CaCrO4 in I41/amd, Ca vacancy, in the growth that favours it most; r²SCAN with HSE06 band edges; charge-state -1 formation energy (EF at the VB maximum): 6.30 eV; charge-state -2 formation energy (EF at the VB maximum): 8.26 eV